Simulation summary

With r2SCAN meta-GGA, we obtain for Ti impurity at the fcc Cu Σ9[1-10](111)/(-1-15) asymmetric tilt grain boundary (one solute atom per 1.00 nm²) (remark: this method missed its lab check) an E_seg,min (from a bulk Cu substitutional site, negative if bound) of -0.33 eV.